* HgCdZn6Se8 (space group P-42m): DFT (PBEsol) (remark: without LO-TO splitting) top optical phonon 228 cm⁻¹
* CsRbCd2P2 (space group No. 99), (001) biaxial strain, ε = -1.6%: r2SCAN meta-GGA (remark: without LO-TO splitting) top optical phonon 254 cm⁻¹
* Be2CdZnS4 (space group P3m1): r2SCAN meta-GGA (remark: without LO-TO splitting) top optical phonon 611 cm⁻¹
* HfCu3S4 (space group No. 121): PET-MAD-S 1.6 (machine-learned potential) (remark: without LO-TO splitting) top optical phonon 371 cm⁻¹